DFT results

[RPBE//rev-vdW-DF2] splitting of Al(C2H5)2Br* into Al(C2H5)Br* + C2H5* on the mixed aluminum/scandium-terminated Al3Sc(111) surface (remark: this method puts whole depositions too far uphill): Δ_rE for separately adsorbed species = -0.12 eV
[r²SCAN+rVV10//rev-vdW-DF2] NH* + * → H* + N* on Ru(10-11), with * a surface site (remark: not checked against measurements): Δ_rE for separately adsorbed species = -0.09 eV
[r²SCAN+rVV10//rev-vdW-DF2] the reaction WCl* + H* → W* + HCl* on W(110) (remark: this method puts whole depositions too far uphill): Δ_rE for separately adsorbed species = 2.61 eV
[HSE06-D3(BJ)//r²SCAN+rVV10] Si(100) 2×1 with both atoms of every dimer bearing one F, etch step (*Si)2(*SiF)SiF + H(g) → (*Si)2SiHF + *SiF• (H• breaking the Si-Si dimer bond), 1.18 nm² cell (remark: not checked against measurements): reaction energy referenced to the separated reactants = -1.37 eV
[r²SCAN+rVV10//rev-vdW-DF2] dissociation of adsorbed CH3CHCHC into adsorbed CH3CCHC and H on the Ni/Si-terminated NiSi(111) surface (remark: not checked against measurements): Δ_rE for separately adsorbed species = -0.54 eV
[RPBE//rev-vdW-DF2] elementary step CH2CH* + O* → C2H2* + OH* on Ir(211) (remark: not checked against measurements): Δ_rE for separately adsorbed species = 0.20 eV
[r²SCAN+rVV10] bare TiN(100), reaction [CH3O]* + Ru(EtCp)2 → EtCp* + [CH3O]Ru(EtCp)* (Ru(EtCp)2 = bis(ethylcyclopentadienyl)ruthenium) at a full inhibitor layer of trimethoxy(phenyl)silane (bound by SiPh(OMe)3 → SiC8H11O2* + CH3O*; 1.1 per nm²), less one molecule per cell,, 1.78 nm² cell (remark: not checked against measurements): reaction energy to the adsorbed products, relative to the separated reactants = 0.48 eV
[optB88-vdW//rev-vdW-DF2] the reaction Ta(N(CH3)2)(NH2)* → Ta(NH2)* + N(CH3)2* on N-terminated ε-TaN(10-11) (remark: this method puts whole depositions too far uphill): Δ_rE for separately adsorbed species = 0.18 eV
[r²SCAN+rVV10] amorphous SiO2 surface bearing 4.1 OH groups per nm², reaction O-[C6H15Si]* + Hf(NMe2)4 → O-Hf(NMe2)3* + [C6H15Si]NMe2 (Hf(NMe2)4 = tetrakis(dimethylamido)hafnium) at a full inhibitor layer of butyl(dimethylamino)dimethylsilane (bound by SiMe2(nBu)(NMe2) + H* → SiC6H15* + C2H7N; 2.1 per nm²), less one molecule per cell,, 1.45 nm² cell (remark: not checked against measurements; one patch of a glass that a learned potential made; the slab has a lower form): reaction energy to the adsorbed products, relative to the separated reactants = -0.65 eV, overall energy change of reaction from isolated reactants to isolated products = -0.09 eV
[PBE0-D3(BJ) on r²SCAN+rVV10 geometries] hydrogenated amorphous silicon carbonitride (SiCN:H) with 39% H (modelled as Si36N22C28H54), reaction Si-H + HF → Si-F + H2 of one molecule with one Si-H bond, at one 1.5 Å bond picked for a low transition state, with the attacked Si bonded to 1 H, 2 N and 1 C, and the leaving H to 1 Si (remark: the same calculation in r2SCAN+rVV10 missed its lab check on reaction energies; the glass is a bond-switching model): E_products − E_reactants (free molecule and empty glass as reactants, byproduct removed to the gas phase) = -1.43 eV
[rev-vdW-DF2] elementary step CH2C* + O* → CHC* + OH* on Mo(111) (remark: not checked against measurements): Δ_rE for separately adsorbed species = -0.05 eV
[optB88-vdW//rev-vdW-DF2] Co(acac)2* → Co(CH3C(O)CHC(CH2)O)(acac)* + H* on Co(0001), acac: acetylacetonate (remark: this method puts whole depositions too far uphill): Δ_rE for separately adsorbed species = -0.29 eV
[r²SCAN+rVV10//rev-vdW-DF2] the reaction Mo(NH)F3* → MoF3* + NH* on Mo/N-terminated β-Mo2N(001) (remark: this method puts whole depositions too far uphill): Δ_rE for separately adsorbed species = 0.68 eV
[r²SCAN+rVV10] amorphous HfO2 surface bearing 6.7 OH groups per nm², reaction O-H* + Hf(MeCp)2Me(OMe) → O-Hf(MeCp)2Me* + MeOH (Hf(MeCp)2Me(OMe) = methoxo(methyl)bis(methylcyclopentadienyl)hafnium) at a full inhibitor layer of acetylacetone (enol) (bound by Hacac + OH* → C5H7O2* + H2O; 3.3 per nm²), 1.19 nm² cell (remark: not checked against measurements; a spectator ligand has slipped on or left its metal; a surface atom is drawn up, over an unknown barrier; one patch of a glass that a learned potential made): reaction energy to the adsorbed products, relative to the separated reactants = 1.95 eV, overall energy change of reaction from isolated reactants to isolated products = 2.98 eV
[optB88-vdW//rev-vdW-DF2] reaction SiI* + H* → HI* + Si* on Si-terminated tetragonal MoSi2(112) precovered with 7.3 Si per nm², 1.24 nm² cell (remark: not checked against measurements; the surface itself rearranges; the layer rearranges into a lower form than its reference; an adsorbed state may be short-lived; the search may have missed a lower arrangement of the layer): Δ_rE for separately adsorbed species = 1.39 eV
[optB88-vdW//r²SCAN+rVV10] amorphous Al2O3 surface bearing 7.2 OH groups per nm², reaction O-H* + Mo(NtBu)2(NMe2)2 → O-Mo(NtBu)2(NMe2)* + HNMe2 (Mo(NtBu)2(NMe2)2 = bis(tert-butylimido)bis(dimethylamido)molybdenum) at a full inhibitor layer of bis(dimethylamino)dimethylsilane (bound by SiMe2(NMe2)2 + H* → SiC4H12N* + C2H7N; 1.8 per nm²), less one molecule per cell,, 1.11 nm² cell (remark: not checked against measurements; one patch of a glass that a learned potential made; the slab has a lower form): reaction energy to the adsorbed products, relative to the separated reactants = -1.85 eV, overall energy change of reaction from isolated reactants to isolated products = -1.54 eV
[HSE06-D3(BJ)//r²SCAN+rVV10] amorphous Ta2O5 with 4.7 OH per nm², reaction EtOH → OEt* + H* (by O-H scission; EtOH = ethanol), 1.27 nm² cell (remark: not checked against measurements; one patch of a glass that a learned potential made; the slab has a lower form): reaction energy to the adsorbed products, relative to the separated reactants = -0.98 eV
[r²SCAN+rVV10//rev-vdW-DF2] formation of HCl* and Si* from SiCl* and H* on the Si-terminated IrSi (011) facet (axis convention b < a < c) (remark: not checked against measurements): Δ_rE for separately adsorbed species = 1.43 eV
[rev-vdW-DF2 on r²SCAN+rVV10 geometries] amorphous SiO_x (x = 1.5) in a supercell of composition Si44O66, reaction Si-O + HF → Si-F + H-O of one molecule with one Si-O bond, at one 1.65 Å bond picked for a low product, with the attacked Si bonded to 2 O and 2 Si, and the leaving O to 2 Si at an angle of 153° to the bond (remark: the same calculation in r2SCAN+rVV10 missed its lab check on reaction energies; the glass is a bond-switching model): E(product) − E(empty glass) − E(free molecule) = -0.55 eV
[rev-vdW-DF2//r²SCAN+rVV10] amorphous WO3, OH coverage 4.1 nm⁻² (native WOx model), reaction O-H* + RuO4 → O* and (RuO4·H)*, 1.46 nm² cell (remark: not checked against measurements; one patch of a glass that a learned potential made): reaction energy to the adsorbed products, relative to the separated reactants = 0.58 eV
[r²SCAN+rVV10//rev-vdW-DF2] *CH2CHCHCH2O → *CH2CHCHCHO + *H over Rh(111) (remark: not checked against measurements; the slab's lower magnetic state isn't used): Δ_rE for separately adsorbed species = -0.65 eV
[r²SCAN+rVV10//rev-vdW-DF2] cleavage of acac* into CH3C(O)CC(CH3)O* and H* on Al/Rh-terminated RhAl(110), acac: acetylacetonate (remark: not checked against measurements): Δ_rE for separately adsorbed species = -0.21 eV
[RPBE//rev-vdW-DF2] reaction Al(C2H5)(Cp)* → Al(Cp)* + C2H5* on Al/Ni-terminated NiAl(110) (remark: this method puts whole depositions too far uphill): Δ_rE for separately adsorbed species = -0.32 eV
[optB88-vdW//rev-vdW-DF2] *CH3C(CH3)O → *CH3C(CH2)O + *H over Cu(111) (remark: not checked against measurements): Δ_rE for separately adsorbed species = 0.36 eV
[optB88-vdW//r²SCAN+rVV10] amorphous Si2N2O slab bearing NH2 (1.7 nm⁻²), OH (3.4 nm⁻²) and NH (3.4 nm⁻²), reaction N-H* + SiMe3(NMe2) → N-SiMe3* + HNMe2 (SiMe3(NMe2) = (dimethylamino)trimethylsilane), 1.18 nm² cell (remark: not checked against measurements; its edge-sharing tetrahedra may be unusually reactive; one patch of a glass that a learned potential made; the slab has a lower form): reaction energy to the adsorbed products, relative to the separated reactants = -0.94 eV, overall energy change of reaction from isolated reactants to isolated products = -0.51 eV, desorption energy E_des of the gas-phase product = 0.42 eV
[r²SCAN+rVV10//rev-vdW-DF2] dissociation of adsorbed CH2C(CH2)NH into CH2C(CH2)N* and H* on Si-terminated NiSi2(111) (remark: not checked against measurements): Δ_rE for separately adsorbed species = 0.38 eV
[r²SCAN+rVV10//rev-vdW-DF2] dissociation of adsorbed CH3CH into CH3C* and H* on Al-terminated Al3Ti(110) (remark: not checked against measurements): Δ_rE for separately adsorbed species = 0.22 eV
[HSE06-D3(BJ)//r²SCAN+rVV10] amorphous Si3N4 surface with 4.3 NH2 nm⁻² and 4.3 NH nm⁻², reaction [C4H11N]* + MoO2Cl2 → [C4H11N]·MoO2Cl2 at a full inhibitor layer of butylamine (bound by BuNH2 → C4H11N*; 1.7 per nm²), 1.16 nm² cell (remark: not checked against measurements; its edge-sharing tetrahedra may be unusually reactive; one patch of a glass that a learned potential made; the slab has a lower form): reaction energy to the adsorbed products, relative to the separated reactants = -1.66 eV, overall energy change of reaction from isolated reactants to isolated products = -0.29 eV
[RPBE//rev-vdW-DF2] surface decomposition of PH3* to PH2* + H* on the Al termination of θ-CuAl2(001) (remark: not checked against measurements): Δ_rE for separately adsorbed species = -0.42 eV
[r²SCAN+rVV10//rev-vdW-DF2] fragmentation of adsorbed CH3OH into CH3 and OH adspecies on Al-terminated RuAl(100) (remark: not checked against measurements): Δ_rE for separately adsorbed species = -1.55 eV
[optB88-vdW//rev-vdW-DF2] cyclo[C(CH2CH3)(SiI)CHCHCHCH]* → cyclo[C(CH2CH3)(Si)CHCHCHCH]* + I* on the Si-terminated (111) surface of CoSi2 (remark: not checked against measurements): Δ_rE for separately adsorbed species = -0.22 eV
[r²SCAN+rVV10//rev-vdW-DF2] dissociation of adsorbed N(CH3)3 into adsorbed CH3N(CH2)CH3 and H on the Al/Co-terminated CoAl(110) surface (remark: not checked against measurements; the slab's lower magnetic state isn't used): Δ_rE for separately adsorbed species = -0.64 eV